crystal & space group & system & theory & remark & result \\
\hline
rhombohedral TaIrPtAl & No. 160 & - & N12 & doubtful: it relaxed to a cell whose proportions differ from the given one's by over 8% & formation energy -0.60 eV/atom \\
Hf2ZnIn & P4/mmm & - & rev-vdW-DF2 & - & density of states within about 0.4 eV of the Fermi level 0.788 states/eV per atom \\
trigonal InAl$_{5}$P$_{3}$Sb$_{3}$ & No. 156 & - & r²SCAN & - & lattice constant a 4.150 Å; lattice constant c 20.58 Å; density 3.831 g/cm³; mean distance to the nearest neighbour 2.488 Å \\
rhombohedral ordered ZnS$_{0.2}$Se$_{0.8}$ & No. 160 & (11$\bar{2}$0) plane strained biaxially by +1.2% & Stillinger-Weber (force field) & - & energy relative to the unstrained cell 2.350 meV/atom; mean in-plane stress, positive in tension 1.414 GPa \\
orthorhombic Sr$_{2}$IrPtGe$_{6}$ & No. 38 & - & GGA-PBEsol & - & formation energy -0.64 eV/atom \\
orthorhombic YScIn$_{2}$N$_{4}$ & No. 65 & - & r²SCAN & - & calculated band gap 0.43 eV \\
orthorhombic AlBN$_{2}$ & No. 26 & +1% (001) biaxial strain, out-of-plane dimension fixed & r²SCAN & - & energy relative to the unstrained cell 2.987 meV/atom; mean in-plane stress, positive in tension 6.413 GPa \\
tetragonal CdSiN$_{2}$ & No. 122 & (001) plane strained biaxially by +1.2% & optB88-vdW & - & energy relative to the unstrained cell 2.214 meV/atom; mean in-plane stress, positive in tension 2.389 GPa \\